We ran r2SCAN on the Si$_2$Ti(0 1 0) surface (Immm) (8.5 Å thick layer) and found that its density of states at the Fermi energy is 0.304 states/eV per atom.

When the ordered Ga$_{0.125}$Al$_{0.875}$(11$\bar{2}$0) surface (R$\bar{3}$m) (4.1 Å thick layer) is calculated with r²SCAN+D3(BJ)-ATM, the density of states at the Fermi energy is 0.415 states/eV per atom.

We ran PBEsol on the Cr3S4-type Co$_3$Se$_4$(0 0 1) surface (5.3 Å thick layer) and found that its density of states at the Fermi energy is 0.814 states/eV per atom, its spin polarization near the Fermi level is -9.41 % and its maximum local spin moment is 0.385 μB.

We ran r²SCAN+SOC on the body-centered cubic W(1 1 1) surface (10.1 Å thick layer) and found that its density of states at the Fermi energy is 0.711 states/eV per atom.

When a free-standing 2D crystal of Se$_2$Ta (P6$_3$/mmc) (1-layer) is calculated with LDA, the density of states at the Fermi energy is 0.886 states/eV per atom.

We ran PBEsol on Fe2CoMn (P4/mmm) and found that its density of states at the Fermi energy is 1.059 states/eV per atom, its average Fermi velocity is 2.074 10⁵ m/s, its spin polarization near the Fermi level is 10.14 % and its maximum local spin moment is 2.309 μB.

We ran PBEsol on the HgPb$_2$Sn(0 1 0) surface (Cm) (6.8 Å thick layer) (remark: doubtful) and found that its density of states at the Fermi energy is 0.379 states/eV per atom.

We ran RPBE on a (001)-cut slab of Ag$_2$Pd (roughly 9 Å in thickness, a {110} face of the cubic parent, outermost silver substituted with copper) and found that its density of states at the Fermi energy is 0.301 states/eV per atom.

When the CaF2-type CoSi$_2$(1 1 1) surface (18.6 Å thick layer) is calculated with LDA (VWN), the density of states at the Fermi energy is 0.505 states/eV per atom.

We ran PBE on the Al$_2$GaPtRu$_2$(1 0 0) surface (Cmmm) (8.5 Å thick layer) and found that its density of states at the Fermi energy is 0.547 states/eV per atom.

When 1T-PtSe$_2$ (P$\bar{3}$m1) is calculated with LDA (VWN), the density of states at the Fermi energy is 0.272 states/eV per atom and the average Fermi velocity is 4.140 10⁵ m/s.

We ran r2SCAN on the (010) surface of PtNiSi2 (Pmn21) (16.2 Å film) and found that its density of states at the Fermi energy is 0.404 states/eV per atom.

When the Si$_2$TaTi(0 1 0) surface (Pmc2$_1$) (14.9 Å thick layer) is calculated with PBEsol (remark: doubtful), the density of states at the Fermi energy is 0.527 states/eV per atom.

We ran PBE+D3(BJ) on HfSeTe (P3m1) and found that its density of states at the Fermi energy is 0.236 states/eV per atom and its average Fermi velocity is 3.729 10⁵ m/s.

We ran PBEsol on the (0001) surface of MnCo2 (P-3m1) (11.9 Å film) (remark: doubtful) and found that its density of states at the Fermi energy is 1.625 states/eV per atom.

When the rock-salt CNb(1 1 0) surface (14.3 Å thick layer) is calculated with PBE, the density of states at the Fermi energy is 0.429 states/eV per atom.

We ran PBEsol on the Mo$_2$NbW$_2$(0 1 0) surface (Fmmm) (6.7 Å thick layer) and found that its density of states at the Fermi energy is 1.048 states/eV per atom.

We ran PBE on the CaF2-type NiSi$_2$(1 1 1) surface (12.4 Å thick layer) and found that its density of states at the Fermi energy is 0.343 states/eV per atom.

When BaSi (Cmcm) is calculated with PBEsol, the density of states at the Fermi energy is 0.368 states/eV per atom.

We ran PW91 on the (001) surface of Ta2NbGe6 (C222) (6.7 Å film) and found that its density of states at the Fermi energy is 1.040 states/eV per atom.

We ran PBE on the fcc Ag(1 1 0) surface (10.0 Å thick layer) and found that its density of states at the Fermi energy is 0.263 states/eV per atom.

When B27 SiTi is calculated with PBEsol, the density of states at the Fermi energy is 0.257 states/eV per atom.

When the FeO(1 0 1) surface (P4$_2$/mmc) (7.4 Å thick layer) is calculated with PBE (remark: not the ground state), the density of states at the Fermi energy is 0.708 states/eV per atom, the spin polarization near the Fermi level is -89.14 % and the maximum local spin moment is 2.954 μB.

When a free-standing 2D crystal of Cl$_4$FeMn (C2/m) (2 layers thick) is calculated with rVV10, the density of states at the Fermi energy is 0.815 states/eV per atom, the spin polarization near the Fermi level is -100 % and the maximum local spin moment is 4.344 μB.

When romarchite (OSn) is calculated with RPBE+D3, the density of states at the Fermi energy is 0.027 states/eV per atom.

When a sheet of SnCuO2 (P4mm) (1 layer) is calculated with PBE+D3(BJ), the density of states at the Fermi energy is 0.231 states/eV per atom.

When the (110) surface of alpha-MoSi2 (I4/mmm) (11.3 Å film) is calculated with PBEsol, the density of states at the Fermi energy is 0.339 states/eV per atom.

When the AsGaNi$_2$(0 1 0) surface (Pmn2$_1$) (10.9 Å thick layer) is calculated with PBE (remark: doubtful), the density of states at the Fermi energy is 0.421 states/eV per atom.

When the NbTa$_5$(1 0 0) surface (P2/m) (11.3 Å thick layer) is calculated with PBEsol, the density of states at the Fermi energy is 1.120 states/eV per atom.

When a free-standing 2D crystal of NbS$_3$SeSn (Pm) (1-layer) is calculated with rVV10, the density of states at the Fermi energy is 0.447 states/eV per atom.

When the (100) surface of MnP-type NiSi (Pnma) (10.2 Å film) is calculated with r2SCAN, the density of states at the Fermi energy is 0.459 states/eV per atom.

We ran WC on the AlCu$_4$(10$\bar{1}$1) surface (R$\bar{3}$m) (9.2 Å thick layer) (remark: doubtful) and found that its density of states at the Fermi energy is 0.361 states/eV per atom.